DFT results

Q: What does the learned potential PET-MAD (on structures that it relaxed and DFT didn't) give for Hg<sub>4</sub>SF<sub>6</sub> [Fd-3m] (ion: F, by: vacancy)?
A: The migration barrier for F by vacancies, by a learned potential is 0.25 eV and the migration barrier for F by vacancies in all three directions, by a learned potential is 0.31 eV.

Q: What does the learned potential PET-MAD (on structures that it relaxed and DFT didn't) give for Ca<sub>4</sub>OF<sub>6</sub> [P4<sub>2</sub>/nmc] (ion: F, by: vacancy)?
A: The migration barrier for F by vacancies, by a learned potential is 0.36 eV and the migration barrier for F by vacancies in all three directions, by a learned potential is 0.37 eV.